Calculated properties

Task: estimate the r2SCAN+rVV10 result for CaMn2P2 (P-3m1).
Answer: magnetisation 0.00 T and lead of parallel spins over the best other order -416 meV per magnetic atom

Task: estimate the r2SCAN meta-GGA result for tetragonal spinel Cr2FeO4.
Answer: magnetisation 0.32 T and lead of parallel spins over the best other order -70 meV per magnetic atom
When Cr2FeO4 (spinel, Fd-3m) is measured, the saturation moment per atom is 0.11 μB.

Task: estimate the DFT (PBE) result for the lithium scandium nickel carbide LiScNi6C2 (No. 225).
Answer: magnetisation 0.07 T, size of the spin polarisation at Fermi level 49 % and lead of parallel spins over the best other order 1 meV per magnetic atom

Task: estimate the r2SCAN+U+rVV10 result for the calcium manganese oxide CaMn2O4 (No. 11).
Answer: magnetisation 0.00 T and lead of parallel spins over the best other order -51 meV per magnetic atom

Q: What does r2SCAN+U give for the barium chromium tantalum oxide Ba2CrTaO6 (No. 225)?
A: The magnetisation is 0.00 T and the lead of parallel spins over the best other order is -17.3 meV per magnetic atom.

Q: What does r2SCAN+U+rVV10 give for the manganese chloride Mn7Cl12 (No. 166) (remark: the magnetic order is undecided)?
A: The magnetisation is 0.68 T.

Q: What does HSE06 hybrid DFT give for Ba2ScOsO6 (Fm-3m)?
A: The magnetisation is 0.00 T.

Task: estimate the r2SCAN+U result for the sodium copper nickel fluoride NaCuNiF6 (No. 102).
Answer: magnetisation 0.00 T and lead of parallel spins over the best other order -116 meV per magnetic atom

Q: What does DFT (PBE) give for the manganese hafnium tantalum oxide Mn2Hf3Ta2O13 (No. 12)?
A: The magnetisation is 0.00 T.

Task: estimate the r2SCAN+U+rVV10 result for the copper titanium chloride CuTiCl6 (No. 2).
Answer: magnetisation 0.00 T and lead of parallel spins over the best other order -67 meV per magnetic atom

Q: What does r2SCAN+U give for the cobalt chromium oxide Co4Cr16O39 (No. 25) (remark: the magnetic order is undecided)?
A: The magnetisation is 0.54 T and the lead of parallel spins over the best other order is -8 meV per magnetic atom.

Q: What does r2SCAN meta-GGA give for Ra2NbMoO6 (Fm-3m)?
A: The magnetisation is 0.00 T.

Q: What does r2SCAN meta-GGA give for Gd2Ir11B7 (Pm)?
A: The magnetisation is 0.00 T, the size of the spin polarisation at Fermi level is 0.0 % and the lead of parallel spins over the best other order is -1 meV per magnetic atom.

Task: estimate the r2SCAN+U result for the cobalt oxide CoO (No. 20).
Answer: magnetisation 0.00 T and lead of parallel spins over the best other order -56.2 meV per magnetic atom

Task: estimate the r2SCAN+U result for the actinium nickel cobalt oxide Ac2NiCoO6 (No. 148).
Answer: magnetisation 0.29 T

Q: What does r2SCAN+U give for the iron oxide Fe2O3 (No. 156)?
A: The magnetisation is 0.00 T and the lead of parallel spins over the best other order is -202 meV per magnetic atom.
Experiment gives Fe2O3 (maghemite (gamma)) a saturation magnetisation of 0.478 T.